Simulation summary

| compound | system | functional | result |
|---|---|---|---|
| rutile vanadium dioxide | Ge_O, 1 in 16 | r2SCAN+rVV10 | density of states N(E) averaged over approximately EF ± 0.4 eV 0.302 states/eV per atom; electron spin polarization in an energy window around EF 99.94 %; net spin magnetization integrated over the cell 12 μB; largest local magnetic moment (spin contribution) 1.413 μB |
| Chevrel phase CaMo₆S₈ | I_S (next to 1 Ca and 3 Mo), 12.5% I | vdW-DF3-opt2 | density of states N(E) averaged over approximately EF ± 0.4 eV 0.427 states/eV per atom |